DFT results

- MgAs2O6 [P-421m]: r2SCAN elastic constant C44 93.79 GPa, Poisson's ratio (Hill average) 0.274